With r2SCAN meta-GGA, we obtain for the rhombohedral NiGeO$_3$(0001) surface (#148) (18.2 Å thick) a surface formation energy of 1.00 J/m2.
With MS0, we obtain for neutral O in an interstitial position in rhombohedral Ba-Rh-Pt compound Ba$_8$RhPt$_3$ (#166) (24 atoms per supercell, pure elements as reference) (remark: doubtful: it includes the strain energy of another functional's geometry) a defect formation enthalpy ΔH$_f$ of -3.84 eV.
With HSE06 hybrid DFT, we obtain for a neutral Co antisite on the Al site (next to 4 Co and 4 Ta) in tetragonal Ti-Ta-Co-Al compound TiTaCo$_2$Al$_4$ (#99) (32-atom simulation cell) a density of states within about 0.4 eV of the Fermi energy of 0.365 states/eV per atom, a spin polarisation of the electronic states near the Fermi level of -4.99 %, a net magnetic moment of the simulation cell (spin only) of 14.93 Bohr magnetons and a largest on-site spin moment of 2.151 Bohr magnetons.
Calculations on a Ru dopant on a Nb site in hexagonal niobium sulfide (Nb$_3$S$_4$) (#176) (1 in every 12 substituted) with r2SCAN meta-GGA yield a density of states within about 0.4 eV of the Fermi energy of 0.351 states/eV per atom.
Calculations on a neutral Mg interstitial in SrMgIrO6 (P312) (27-atom cell, from the pure elements) with MACE-MPA-0 (machine-learned potential) yield a defect formation enthalpy ΔH$_f$ of -5.55 eV.
With HSE06 hybrid DFT, we obtain for a Cd dopant on an Ag site in monoclinic rhodium silver telluride (RhAgTe$_4$) (#10) (1 in every 4 substituted) (remark: doubtful: it includes the strain energy of another functional's geometry) a substitution energy E$_{sub}$ of -0.33 eV.
Calculations on skutterudite LaRu$_4$As$_{12}$ with r2SCAN meta-GGA yield a density of states within about 0.4 eV of the Fermi energy of 0.426 states/eV per atom.
With HSE06 hybrid DFT, we obtain for MnAl (P4/mmm) a density of states within about 0.4 eV of the Fermi energy of 0.366 states/eV per atom, a spin polarisation of the electronic states near the Fermi level of -45.29 % and a largest on-site spin moment of 3.912 Bohr magnetons. When MnAl (τ, P4/mmm) is measured, the ordered moment is 1.94 μB (for Mn).
Calculations on a Sn dopant on a Si site in tetragonal magnesium lanthanum palladium silicide (MgLaPdSi$_2$) (#119) (1 in every 10 substituted) with r2SCAN+SOC yield a density of states within about 0.4 eV of the Fermi energy of 0.255 states/eV per atom.
Calculations on the (001) surface of orthorhombic yttrium hafnium oxide (Y$_2$HfO$_5$) (#63) (16.1 Å thick) with DFT (PBEsol) yield a surface formation energy of 1.39 J/m2.
Calculations on a neutral Pd antisite on the Ti site in cubic Ti-Pd-Ni compound TiPdNi$_4$ (#216) (24-atom simulation cell) with r2SCAN+rVV10 yield a density of states within about 0.4 eV of the Fermi energy of 1.076 states/eV per atom.
Calculations on a neutral vacant P site (4-fold site) in monoclinic calcium phosphide (CaP$_4$) (#14) (30-atom simulation cell) with r2SCAN meta-GGA yield a calculated E$_{LUMO}$ − E$_{HOMO}$ of 0.174 eV.
With HSE06 hybrid DFT, we obtain for ZrTi2Ni9 (R-3m) a calculated E$_{gap}$ of 0.00 eV.
Calculations on Ga4PBi3 (P-43m) with DFT (PBEsol) yield an E$_f$ of 0.01 eV atom⁻¹.
Calculations on a neutral Ge-on-Si antisite (next to 4 Ge) in SnSiGe2 (Pm) (32-atom cell) with HISS yield a calculated maximum bandgap in the neighbourhood of the Fermi energy of 0.282 eV and a calculated E$_{LUMO}$ − E$_{HOMO}$ of 0.282 eV.
With optPBE-vdW, we obtain for the (100) surface of ThZn4 (I4/mmm) (6.3 Å film) a calculated E$_{gap}$ of 0.00 eV.
With r2SCAN meta-GGA, we obtain for a Ti dopant on a Sc site (site 1 of 3) in monoclinic Sc-Zr compound Sc$_3$Zr (#12) (1 in every 24 substituted) a substitution energy E$_{sub}$ of 0.20 eV.
With PET-OMat-S (machine-learned potential), we obtain for orthorhombic Mg-Ag-Al-Ga compound Mg$_{12}$Ag$_2$AlGa (#65) a modulus of rigidity (Hill average) of 16.23 GPa, a VRH-averaged elastic modulus E of 42.69 GPa, an ω$_{max}$(Γ) of the simulation cell of 266.9 1/cm, a mixing enthalpy with respect to I4/mmm Mg$_6$AgAl and I4/mmm Mg$_6$AgGa of 1.858 meV/atom, a Poisson's ratio from the Hill-averaged bulk and shear moduli of 0.315 and a polycrystalline P-wave velocity of 4.487 km/s.
Calculations on the rhombohedral Ru-Pt compound RuPt(11-20) surface (#166) (4.1 Å thick) with DFT (PBEsol) yield a density of states within about 0.2 eV of the Fermi energy of 1.828 states/eV per atom.
With r2SCAN meta-GGA, we obtain for the (100) surface of tetragonal nickel gallium arsenide (Ni$_7$GaAs$_2$) (#139) (5.4 Å thick) (remark: doubtful: the cells may differ in a second way, such as a distortion that only some of them made, so their differences needn't come from the stated change) a surface formation energy of 1.67 J/m2.
Calculations on a P dopant on a Pb site in tetragonal lead(II) titanate (1 in every 8 substituted) with r2SCAN+rVV10 (remark: doubtful: it includes the strain energy of another functional's geometry) yield a substitution energy E$_{sub}$ of 1.54 eV.
With r2SCAN+SOC, we obtain for the (100) surface of SrMg2PtGe (I4mm) (6.6 Å film) (remark: doubtful: it includes the strain energy of another functional's geometry) a surface formation energy of 1.09 J/m2.
Calculations on a neutral vacant Si site (site 2 of 3) in tetragonal calcium cobalt platinum silicide (Ca$_2$CoPt$_3$Si$_4$) (#115) (30-atom simulation cell) with DFT (PBEsol) (remark: doubtful) yield a net magnetic moment of the simulation cell (spin only) of 1.414 Bohr magnetons.
With r2SCAN meta-GGA, we obtain for the tetragonal Ti-Fe-Co compound TiFe$_2$Co$_5$(100) surface (#139) (3.9 Å thick) (remark: doubtful) a surface formation energy of 2.35 J/m2.